Calculated properties

Compound	System	Functional	Remark	¹⁷O QCC (C_Q) [MHz]	Electric field gradient asymmetry parameter
low-density amorphous InGaZnO4 (5.53 g/cm³)	O atom (bonded to 3 In and 1 Zn; 3.72 Å from the defect) at interstitial H (charge -1; as a hydroxyl; nearest metals Ga at 2.3 Å, Zn at 2.6 Å, In at 2.8 Å, In at 2.8 Å and Zn at 2.9 Å)	r2SCAN	such values missed their lab check; a learned potential made the glass; it may ionize in a larger cell; metals trap two of the electrons, and in HSE06 such forms are almost never as stable as charge +1; includes a lasting rearrangement of the glass	-2.27	0.25